crystal	case	method	remark	log10 of the reactive sticking coefficient at 300 °C, neglecting site blocking by the layer
reaction HCOOH* → HCO* + OH* on Mo(110) precovered with 2.3 acac per nm²	1.75 nm² cell, acac: acetylacetonate	harmonic transition-state theory on optB88-vdW//rev-vdW-DF2	the same calculation in rev-vdW-DF2 missed its lab check on clean surfaces' barriers; the layer has a lower arrangement that the search missed; any barrier to entering the layer is left out	0.0
surface reaction SiHCl$_3$* → SiCl$_3$* + H* over MnP-structured RhSi(011), Si-terminated, axes b < a < c, with a preadsorbed F density of 10.1 per nm²	supercell area of 1.58 nm²	harmonic transition-state theory on rev-vdW-DF2	this method missed its lab check on clean surfaces' barriers; the layer has a lower arrangement that the search missed; the surface itself rearranges; counts from the reactant's rearranged layer; the top may be too high, as its layer is in a higher form than the reactant's; may include a further rebuilding of the surface; any barrier to entering the layer is left out; may be too fast, as any rise to the separated fragments isn't counted	-6.7
reaction Ni(CH2CHCH2)(Cp)* → Ni(CH2CHCH)(Cp)* + H* on Ni-terminated δ-Ni2Si(100) (axes b < a < c) precovered with 2.9 N(CH3)2 per nm²	supercell area of 1.05 nm²	harmonic transition-state theory on optB88-vdW//rev-vdW-DF2	the same calculation in rev-vdW-DF2 missed its lab check on clean surfaces' barriers; the surface itself rearranges; the layer rearranges into a higher form than its reference, and a lower one may exist; may be too fast, as any rise to the separated fragments isn't counted	-1.7
I elimination from adsorbed SiH$_2$I$_2$ to adsorbed SiH$_2$I on Si-terminated TaSi$_2$(10$\bar{1}$2) already carrying 6.5 I/nm²	supercell area of 1.53 nm²	harmonic transition-state theory on RPBE//rev-vdW-DF2	the barrier may be far too high, as the path may not begin at the reactant's lowest pose; the layer rearranges into a higher form than its reference, and a lower one may exist; the search may have missed a lower arrangement of the layer; any barrier to entering the layer is left out	-37.2